At the hybrid DFT (HSE06) level, Cd_W in tungsten oxide WO₃ [P2₁/c] shows a distance from the Cd atom to its nearest neighbour, O (charge +4) of 2.03 Å, a displacement of the Cd atom from the lattice site (charge +4) of 0.28 Å, a distance from the Cd atom to its nearest neighbour, O (charge +3) of 2.10 Å, a displacement of the Cd atom from the lattice site (charge +3) of 0.28 Å, a distance from the Cd atom to its nearest neighbour, O (charge +2) of 2.12 Å and a displacement of the Cd atom from the lattice site (charge +2) of 0.29 Å.